DFT results

1. 2H-SnS2 (space group P-3m1): r2SCAN+D3(BJ)-ATM heat of formation -0.59 eV per atom; vs experiment: formation enthalpy -36.7 kcal/mol (298 K)
2. Cd2SSe(100) slab (space group Pmn21), 4.2 Å thick film: HSE06@PBE calculated direct gap Eg,dir 2.842 eV
3. rhombohedral LiNbO3(11-20) slab (space group R3c), 10.3 Å thick film: PBEsol calculated direct gap Eg,dir 3.130 eV; vs experiment: bulk LiNbO3 (R3c): smallest direct gap 4.0 eV (single crystal, 298 K, direct transition)
4. Mo2Te3S (space group Cm), two-dimensional crystal, 1 layer thick: r²SCAN calculated direct gap Eg,dir 1.240 eV
5. InAl2N3 (space group Cm): PBEsol calculated Eg 1.77 eV
6. In3P2Sb (space group P2): LDA calculated occupied-unoccupied gap 0.031 eV
7. Sr2HfSnO6 (space group I4/m), (100) surface, 8.5 Å film: PBE electron affinity 3.64 eV
8. AlGaP2 (space group P-4m2), neutral vacant gallium site, 32-atom cell, chemical potentials of the pure elements: PBEsol defect formation energy 4.65 eV
9. Co2FeAl (space group P4/mmm): EAM (force field) (remark: without LO-TO splitting) highest Γ-point phonon frequency 320 cm-1
10. Ga3AlN4 (space group Cm), neutral vacant aluminum site (site 1 of 2), 32-atom cell, chemical potentials of the pure elements: PET-OMat-S+D3(BJ) (machine-learned potential) defect formation energy 9.38 eV
11. Ca2SbCl(11-20) slab (space group P3m1), 6.9 Å thick film: PBE E_vac − E_VBM 3.81 eV
12. Ga2Al2N3P (space group P3m1), sulfur replacing phosphorus, 1 out of 4: PET-MAD-S 1.6 (machine-learned potential) substitution energy -1.03 eV
13. C, two-dimensional crystal, biaxial strain ε∥ = +3.2%: PBE (remark: doubtful) electron work function 4.70 eV
14. K5AuAs2 (space group P63/mmc), selenium replacing arsenic, 1 out of 8: RPBE (remark: doubtful) total spin moment ms of the cell 0.280 μB, maximum site-projected spin moment 0.078 μB
15. Cr3Se4(001) slab (space group C2/m), 11.2 Å thick film: PET-OMat-S (machine-learned potential) surface energy γ 1.00 J/m²
16. SnSiGe2 (space group R3m): PBE+D3 calculated Eg 0.00 eV